Fe, (110) film, about 14 Å thick, with Ru for the outermost Fe; LDA; D(E) averaged from about 0.2 eV below to about 0.2 eV above E<sub>F</sub>: 1.172 states/eV per atom; near-E<sub>F</sub> spin polarization: 17.71 %; largest on-site spin moment: 2.185 μ_B
MnCoNi2 [Pmmm]; PBE (remark: doubtful); D(E) averaged from about 0.2 eV below to about 0.2 eV above E<sub>F</sub>: 0.918 states/eV per atom; mean carrier speed at the Fermi energy: 2.674 10⁵ m/s; near-E<sub>F</sub> spin polarization: -24.51 %
CuBr2 [C2/m], sheet, 1 layer; PBEsol+D3(BJ); D(E) averaged from about 0.2 eV below to about 0.2 eV above E<sub>F</sub>: 0.907 states/eV per atom
(0 0 1)-oriented orthorhombic Ag<sub>2</sub>Mg surface [Immm, #71], 8.8 Å film; PBE+SOC; D(E) averaged from about 0.2 eV below to about 0.2 eV above E<sub>F</sub>: 0.287 states/eV per atom
(0001)-oriented hexagonal ZnPd<sub>3</sub> surface [P6<sub>3</sub>/mmc, #194], 9.0 Å film; PW91; D(E) averaged from about 0.2 eV below to about 0.2 eV above E<sub>F</sub>: 1.045 states/eV per atom
CoCdAs [P4/nmm]; PBE; D(E) averaged from about 0.2 eV below to about 0.2 eV above E<sub>F</sub>: 0.530 states/eV per atom; near-E<sub>F</sub> spin polarization: -10.64 %; largest on-site spin moment: 0.734 μ_B
(11-20)-oriented hexagonal tantalum(III) nitride surface [P-6m2, #187], 8.7 Å film; PBE; D(E) averaged from about 0.2 eV below to about 0.2 eV above E<sub>F</sub>: 0.532 states/eV per atom
HfTiGe2 [Amm2], (010) surface, 5.7 Å film; vdW-DF2; D(E) averaged from about 0.2 eV below to about 0.2 eV above E<sub>F</sub>: 0.868 states/eV per atom
(1 0 0)-oriented orthorhombic NiPdGe<sub>2</sub> surface [Pmn2<sub>1</sub>, #31], 3.5 Å film; PBEsol; D(E) averaged from about 0.2 eV below to about 0.2 eV above E<sub>F</sub>: 0.586 states/eV per atom
FeSe [P4/nmm], sheet, 3 layers; LDA (remark: doubtful); D(E) averaged from about 0.2 eV below to about 0.2 eV above E<sub>F</sub>: 0.746 states/eV per atom
(0 0 1)-oriented tetragonal RhLi<sub>4</sub>H<sub>4</sub> surface [I4/m, #87], 4.0 Å film; r²SCAN; D(E) averaged from about 0.2 eV below to about 0.2 eV above E<sub>F</sub>: 0.234 states/eV per atom
orthorhombic SnAg<sub>3</sub> [Pmmn, #59]; PBE; D(E) averaged from about 0.2 eV below to about 0.2 eV above E<sub>F</sub>: 0.268 states/eV per atom
(1 0 0)-oriented orthorhombic ordered NiGe<sub>0.5</sub>Si<sub>0.5</sub> surface [Pmn2<sub>1</sub>, #31], 8.4 Å film; LDA; D(E) averaged from about 0.2 eV below to about 0.2 eV above E<sub>F</sub>: 0.473 states/eV per atom
(1 0 0)-oriented tetragonal ZrBrCl surface [P4/nmm, #129], 11.6 Å film; PW91; D(E) averaged from about 0.2 eV below to about 0.2 eV above E<sub>F</sub>: 0.898 states/eV per atom
cubic Ag<sub>3</sub>Ni [Pm-3m, #221]; PBE (remark: doubtful); D(E) averaged from about 0.2 eV below to about 0.2 eV above E<sub>F</sub>: 0.519 states/eV per atom
(1 0 0)-oriented orthorhombic ordered Zr<sub>0.5</sub>Ti<sub>0.5</sub>Si surface [Pmn2<sub>1</sub>, #31], 5.6 Å film; LDA; D(E) averaged from about 0.2 eV below to about 0.2 eV above E<sub>F</sub>: 0.557 states/eV per atom
NaBa3N [P63/mmc], (11-20) surface, 12.5 Å film; PBEsol; D(E) averaged from about 0.2 eV below to about 0.2 eV above E<sub>F</sub>: 0.820 states/eV per atom
(0 0 1)-oriented cubic tantalum(IV) carbide surface, 6.7 Å film; WC; D(E) averaged from about 0.2 eV below to about 0.2 eV above E<sub>F</sub>: 0.322 states/eV per atom
Zr2VCoH6 [Amm2]; r²SCAN; D(E) averaged from about 0.2 eV below to about 0.2 eV above E<sub>F</sub>: 0.295 states/eV per atom; near-E<sub>F</sub> spin polarization: -29.39 %; largest on-site spin moment: 0.979 μ_B
elemental rhodium; PBE; D(E) averaged from about 0.2 eV below to about 0.2 eV above E<sub>F</sub>: 1.265 states/eV per atom; mean carrier speed at the Fermi energy: 6.232 10⁵ m/s
(1 0 0)-oriented tetragonal rutile vanadium(IV) oxide surface, 11.3 Å film; PBEsol; D(E) averaged from about 0.2 eV below to about 0.2 eV above E<sub>F</sub>: 0.471 states/eV per atom; near-E<sub>F</sub> spin polarization: 80.87 %; largest on-site spin moment: 1.265 μ_B
FeNi, (001) film, about 9 Å thick ({110} on the underlying cubic axes), with Ru for the outermost Fe; PBE; D(E) averaged from about 0.2 eV below to about 0.2 eV above E<sub>F</sub>: 1.270 states/eV per atom; near-E<sub>F</sub> spin polarization: -27.98 %; largest on-site spin moment: 2.748 μ_B
(0 0 1)-oriented monoclinic PbMg surface [C2/m, #12], 16.1 Å film; RPBE; D(E) averaged from about 0.2 eV below to about 0.2 eV above E<sub>F</sub>: 0.384 states/eV per atom
hexagonal WZrN<sub>2</sub> [P-6m2, #187]; BLYP; D(E) averaged from about 0.2 eV below to about 0.2 eV above E<sub>F</sub>: 0.394 states/eV per atom; mean carrier speed at the Fermi energy: 5.883 10⁵ m/s
(0 0 1)-oriented B11 CuTi surface, 17.5 Å film; rev-vdW-DF2; D(E) averaged from about 0.2 eV below to about 0.2 eV above E<sub>F</sub>: 0.953 states/eV per atom
CuAl, (11-20) film, about 8 Å thick, with Co for the outermost Al; PBEsol (remark: doubtful); D(E) averaged from about 0.2 eV below to about 0.2 eV above E<sub>F</sub>: 0.610 states/eV per atom
iridium, (111) film, about 11 Å thick, with Ru for the outermost Ir; vdW-DF; D(E) averaged from about 0.2 eV below to about 0.2 eV above E<sub>F</sub>: 1.237 states/eV per atom
RhPtPb4 [Cmme], (110) surface, 10.1 Å film; PBE; D(E) averaged from about 0.2 eV below to about 0.2 eV above E<sub>F</sub>: 0.706 states/eV per atom
(0001)-oriented hexagonal niobium disilicide surface, 8.8 Å film; PBE; D(E) averaged from about 0.2 eV below to about 0.2 eV above E<sub>F</sub>: 0.756 states/eV per atom
rock-salt NbC [Fm-3m], (110) surface, 6.3 Å film; PBEsol (remark: doubtful); D(E) averaged from about 0.2 eV below to about 0.2 eV above E<sub>F</sub>: 0.490 states/eV per atom
RhCo2 [Immm]; PBEsol (remark: doubtful); D(E) averaged from about 0.2 eV below to about 0.2 eV above E<sub>F</sub>: 1.321 states/eV per atom; near-E<sub>F</sub> spin polarization: -43.03 %
(11-20)-oriented hexagonal PdLi surface [P-6m2, #187], 6.9 Å film; LDA (VWN) (remark: doubtful); D(E) averaged from about 0.2 eV below to about 0.2 eV above E<sub>F</sub>: 0.416 states/eV per atom